DFT results

Within r2SCAN on HSE06 geometries, Cr on Sn's site in rutile SnO2 (space group P42/mnm) (charge +2, spin 1, about C2v symmetry, nucleus: Sn with 6 O at 2.05 to 2.16 Å, 3.73 Å from the atom with the most spin, mean of 4 alike) (remark: the isotropic part lacks core polarization) is found to have an isotropic ¹¹⁹Sn hyperfine coupling constant A_iso of -28.9 MHz and a ¹¹⁹Sn dipolar hyperfine coupling T (A∥ = a_iso + 2T) of -1.48 MHz.